Calculated properties

DFT-r2SCAN predicts that Ca₂CuAu (space group Amm2) has a reflectance at 450 nm of 52 %, a reflectance at 550 nm of 57 %, a reflectance at 633 nm of 54 % and a reflectance at 650 nm of 55 %. DFT-r2SCAN predicts that LaInAl (space group Pnma) has an In–Al nearest-neighbor distance of 2.80 Å and a La–Al nearest-neighbor distance of 3.37 Å.